Calculated properties

compound, theory, shortest distance to an W atom at the most stable adsorption site [angstrom], "adatom height at the lowest-energy site, relative to the outermost atom of the clean surface [angstrom]", Bader charge at the most stable site [e], magnitude of the Hirshfeld atomic spin population N↑ − N↓ of the adatom at the minimum-energy site [Bohr magnetons]
a single N adatom on W(211), PBEsol, 1.95, 0.75, -1.29, 0.00